initially clean Mo(100) with 7.6 S atoms added per nm², recoil ejection of MoS from the surface, whole MoS group kicked away from the surface along its normal, ligands shared with neighbours included, 9 Mo-Mo, 3 Mo-S and 4 S-Mo surface bonds, Mo 1.25 Å below the topmost atom, 0.79 nm² slab cell at 0 K, single trajectory, 10.25 eV recoil; r²SCAN molecular dynamics; restoring force on the MoS group at t = 145.3 fs 1.01 eV/Å; restoring force on the MoS group at t = 181.69 fs 0.48 eV/Å; restoring force on the MoS group at t = 223.14 fs 0.26 eV/Å